Simulation summary

At the PBEsol+DMFT level, Mn₂Pd₅Cu (space group I4/mmm, no. 139) shows a largest long-lived d-shell local moment in the paramagnetic state of 4.051 μB and a largest instantaneous d-shell magnetic moment of 4.135 μB.